According to harmonic transition-state theory on optB88-vdW//rev-vdW-DF2, the reaction MoOI3* → MoOI2* + I* on Mo(110) (remark: the same calculation in rev-vdW-DF2 missed its lab check on barriers; the barrier may be too low, as DFT didn't follow the whole path) has a log10 of the forward rate constant in s⁻¹ at 200 °C of 10.4, a log10 of the forward rate constant in s⁻¹ at 300 °C of 10.8, a log10 of the forward rate constant in s⁻¹ at 400 °C of 11.0 and a lg(k_rev/s⁻¹) at 300 °C, site-normalised, unit coverages of 8.7. According to harmonic transition-state theory on r²SCAN+rVV10//rev-vdW-DF2, the decomposition of surface-bound CH3CH2C to surface-bound CH3CHC and hydrogen adatom on Ru(0001) (remark: the same calculation in rev-vdW-DF2 missed its lab check on barriers) has a log10 of the forward rate constant in s⁻¹ at 200 °C of 10.6, a log10 of the forward rate constant in s⁻¹ at 300 °C of 10.9, a log10 of the forward rate constant in s⁻¹ at 400 °C of 11.2 and a lg(k_rev/s⁻¹) at 300 °C, site-normalised, unit coverages of 7.8. According to harmonic transition-state theory on optB88-vdW//rev-vdW-DF2, the cleavage of adsorbed SiHOCH(CH2N(CH3)2)(CH3) into surface-bound 1-dimethylamino-2-propoxide and SiH on the nickel-terminated (100) face of delta-Ni2Si (axes chosen so that b < a < c) (dmap: 1-dimethylamino-2-propoxide) (remark: the same calculation in rev-vdW-DF2 missed its lab check on barriers) has a log10 of the forward rate constant in s⁻¹ at 200 °C of 1.6, a log10 of the forward rate constant in s⁻¹ at 300 °C of 3.5, a log10 of the forward rate constant in s⁻¹ at 400 °C of 4.8 and a lg(k_rev/s⁻¹) at 300 °C, site-normalised, unit coverages of 6.1. At the harmonic transition-state theory on rev-vdW-DF2 level, the elementary step HCO* + * → CH* + O* on C54-TiSi2(111) with Si termination (remark: this method missed its lab check on barriers; the surface itself rearranges; no saddle, as the path falls straight to the products) shows a log10 of the forward rate constant in s⁻¹ at 200 °C of 8.9, a log10 of the forward rate constant in s⁻¹ at 300 °C of 9.6, a log10 of the forward rate constant in s⁻¹ at 400 °C of 10.1 and a lg(k_rev/s⁻¹) at 300 °C, site-normalised, unit coverages of -2.6. According to harmonic transition-state theory on r²SCAN+rVV10//rev-vdW-DF2, Al–Br bond scission on Al-terminated Al3Ti(110) (*Al(CH3CH(CH2)CH3)Br2 → *Al(CH3CH(CH2)CH3)Br + *Br) (remark: the same calculation in rev-vdW-DF2 missed its lab check on barriers) has a log10 of the forward rate constant in s⁻¹ at 200 °C of 11.4, a log10 of the forward rate constant in s⁻¹ at 300 °C of 11.6, a log10 of the forward rate constant in s⁻¹ at 400 °C of 11.8, a lg(k_rev/s⁻¹) at 300 °C, site-normalised, unit coverages of 12.0 and a base-10 logarithm of the reactive sticking coefficient at 300 °C of 0.0. At the harmonic transition-state theory on rev-vdW-DF2 level, Ta(CH3O)3(ads) → Ta(CH3O)2(ads) + CH3O(ads) on ε-TaN(10-11) (N termination) (remark: this method missed its lab check on barriers) shows a log10 of the forward rate constant in s⁻¹ at 200 °C of 7.0, a log10 of the forward rate constant in s⁻¹ at 300 °C of 8.0, a log10 of the forward rate constant in s⁻¹ at 400 °C of 8.7 and a lg(k_rev/s⁻¹) at 300 °C, site-normalised, unit coverages of 3.8. At the harmonic transition-state theory on RPBE//rev-vdW-DF2 level, the reaction Rh(acac)3* + H* → Rh(acac)2* + Hacac* on Rh(111) (Hacac: acetylacetone (enol), acac: acetylacetonate) (remark: only an estimate, as no saddle converged) shows a log10 of the site-normalized forward rate constant in s⁻¹ at unit coverages, 200 °C of -2.7, a log10 of the site-normalized forward rate constant in s⁻¹ at unit coverages, 300 °C of 0.3, a log10 of the site-normalized forward rate constant in s⁻¹ at unit coverages, 400 °C of 2.3 and a lg(k_rev/s⁻¹) at 300 °C, site-normalised, unit coverages of -0.5. At the harmonic transition-state theory on rev-vdW-DF2 level, the dissociation of adsorbed CH3NCH2 into adsorbed CH3NCH and H on Mo/Si-terminated tetragonal MoSi2(110) (remark: this method missed its lab check on barriers) shows a log10 of the forward rate constant in s⁻¹ at 200 °C of 8.3, a log10 of the forward rate constant in s⁻¹ at 300 °C of 9.2, a log10 of the forward rate constant in s⁻¹ at 400 °C of 9.8, a lg(k_rev/s⁻¹) at 300 °C, site-normalised, unit coverages of 7.0 and a base-10 logarithm of the reactive sticking coefficient at 300 °C of 0.0. At the harmonic transition-state theory on RPBE//rev-vdW-DF2 level, the reaction CH3CHC(O)CHCHCHC* + O* → CH3CHC(O)CCHCHC* + OH* on the Ir(111) surface shows a log10 of the site-normalized forward rate constant in s⁻¹ at unit coverages, 200 °C of 2.5, a log10 of the site-normalized forward rate constant in s⁻¹ at unit coverages, 300 °C of 4.4, a log10 of the site-normalized forward rate constant in s⁻¹ at unit coverages, 400 °C of 5.7 and a lg(k_rev/s⁻¹) at 300 °C, site-normalised, unit coverages of 6.5. At the harmonic transition-state theory on RPBE//rev-vdW-DF2 level, SiBrI(ads) → SiBr(ads) + I(ads) on TiSi(210) (Si termination, b < c < a setting) shows a log10 of the forward rate constant in s⁻¹ at 200 °C of 11.0, a log10 of the forward rate constant in s⁻¹ at 300 °C of 11.3, a log10 of the forward rate constant in s⁻¹ at 400 °C of 11.5 and a lg(k_rev/s⁻¹) at 300 °C, site-normalised, unit coverages of 12.6. According to harmonic transition-state theory on r²SCAN+rVV10//rev-vdW-DF2, the decomposition of surface-bound CH2N to surface-bound HCN and hydrogen adatom on Cu(111) (remark: the same calculation in rev-vdW-DF2 missed its lab check on barriers) has a log10 of the forward rate constant in s⁻¹ at 200 °C of 2.6, a log10 of the forward rate constant in s⁻¹ at 300 °C of 4.6, a log10 of the forward rate constant in s⁻¹ at 400 °C of 6.0 and a lg(k_rev/s⁻¹) at 300 °C, site-normalised, unit coverages of 7.6. At the harmonic transition-state theory on optB88-vdW//rev-vdW-DF2 level, the reaction Al(N(CH3)2)(Cp)* → Al(N(CH3)2)* + (Cp)* on Al-terminated RuAl(100) (remark: the same calculation in rev-vdW-DF2 missed its lab check on barriers) shows a log10 of the forward rate constant in s⁻¹ at 200 °C of 7.8, a log10 of the forward rate constant in s⁻¹ at 300 °C of 8.6, a log10 of the forward rate constant in s⁻¹ at 400 °C of 9.2 and a lg(k_rev/s⁻¹) at 300 °C, site-normalised, unit coverages of 8.4. At the harmonic transition-state theory on rev-vdW-DF2 level, the reaction Mo((CH3)3CN)2(N(CH3)2)(NH2)* → Mo((CH3)3CN)2(HN(CH3)2)(NH)* on Mo/N-terminated β-Mo2N(001) (remark: this method missed its lab check on barriers) shows a log10 of the forward rate constant in s⁻¹ at 200 °C of -5.9, a log10 of the forward rate constant in s⁻¹ at 300 °C of -2.4, a log10 of the forward rate constant in s⁻¹ at 400 °C of 0.1 and a log10 of the reverse rate coefficient in s⁻¹ at 300 °C of 10.1. According to harmonic transition-state theory on optB88-vdW//rev-vdW-DF2, the decomposition of surface-bound CH2OH to surface-bound CHOH and hydrogen adatom on W(110) (remark: the same calculation in rev-vdW-DF2 missed its lab check on barriers) has a log10 of the forward rate constant in s⁻¹ at 200 °C of 8.4, a log10 of the forward rate constant in s⁻¹ at 300 °C of 9.2, a log10 of the forward rate constant in s⁻¹ at 400 °C of 9.8 and a lg(k_rev/s⁻¹) at 300 °C, site-normalised, unit coverages of 5.6. According to harmonic transition-state theory on rev-vdW-DF2, the MoCl4 + SiCl3 → MoCl3 + SiCl4 reaction with all species adsorbed on Si-terminated Mo3Si(110) (remark: this method missed its lab check on barriers; further bonds break past the saddle) has a log10 of the site-normalized forward rate constant in s⁻¹ at unit coverages, 200 °C of 0.9, a log10 of the site-normalized forward rate constant in s⁻¹ at unit coverages, 300 °C of 3.0, a log10 of the site-normalized forward rate constant in s⁻¹ at unit coverages, 400 °C of 4.5 and a lg(k_rev/s⁻¹) at 300 °C, site-normalised, unit coverages of 8.8. According to harmonic transition-state theory on rev-vdW-DF2, the decomposition of surface-bound SiICH3 to surface-bound CH3 and SiI on silicon-terminated NbSi2(10-12) (remark: this method missed its lab check on barriers; the surface itself rearranges) has a log10 of the forward rate constant in s⁻¹ at 200 °C of 0.3, a log10 of the forward rate constant in s⁻¹ at 300 °C of 2.4 and a log10 of the forward rate constant in s⁻¹ at 400 °C of 3.8. According to harmonic transition-state theory on r²SCAN+rVV10//rev-vdW-DF2, the reaction AlH(CH3)2F* + IrF5* → Ir(CH3)F5* + AlH(CH3)F* on the Al/Ir-terminated IrAl(110) surface (remark: the same calculation in rev-vdW-DF2 missed its lab check on barriers; a bond is so stretched that an adsorbate may be little more than its pieces; the barrier may be far too high, as the path may not begin at the reactant's lowest pose; only an estimate, as no saddle converged) has a log10 of the site-normalized forward rate constant in s⁻¹ at unit coverages, 200 °C of -5.2, a log10 of the site-normalized forward rate constant in s⁻¹ at unit coverages, 300 °C of -1.7, a log10 of the site-normalized forward rate constant in s⁻¹ at unit coverages, 400 °C of 0.7 and a lg(k_rev/s⁻¹) at 300 °C, site-normalised, unit coverages of 4.2. At the harmonic transition-state theory on r²SCAN+rVV10//rev-vdW-DF2 level, the reaction Al(acac)(CH3)* → Al(acac)* + CH3* on Al/Sc-terminated Al3Sc(111) (acac: acetylacetonate) (remark: the same calculation in rev-vdW-DF2 missed its lab check on barriers) shows a log10 of the forward rate constant in s⁻¹ at 200 °C of 1.5, a log10 of the forward rate constant in s⁻¹ at 300 °C of 3.6, a log10 of the forward rate constant in s⁻¹ at 400 °C of 5.1 and a lg(k_rev/s⁻¹) at 300 °C, site-normalised, unit coverages of 7.3. According to harmonic transition-state theory on r²SCAN+rVV10//rev-vdW-DF2, SiFN(CH3)2* → N(CH3)2* + SiF* over the Si-terminated (011) facet of PtSi (b < a < c) (remark: the same calculation in rev-vdW-DF2 missed its lab check on barriers) has a log10 of the forward rate constant in s⁻¹ at 200 °C of 6.3, a log10 of the forward rate constant in s⁻¹ at 300 °C of 7.6, a log10 of the forward rate constant in s⁻¹ at 400 °C of 8.4 and a lg(k_rev/s⁻¹) at 300 °C, site-normalised, unit coverages of 6.0. According to harmonic transition-state theory on rev-vdW-DF2, the reaction Al(N(CH3)2)2(CH3O)* → Al(N(CH3)2)(CH3O)* + N(CH3)2* on Al-terminated Al3Ta(110) (remark: this method missed its lab check on barriers) has a log10 of the forward rate constant in s⁻¹ at 200 °C of 4.7, a log10 of the forward rate constant in s⁻¹ at 300 °C of 6.4, a log10 of the forward rate constant in s⁻¹ at 400 °C of 7.6, a lg(k_rev/s⁻¹) at 300 °C, site-normalised, unit coverages of 9.6 and a base-10 logarithm of the reactive sticking coefficient at 300 °C of 0.0.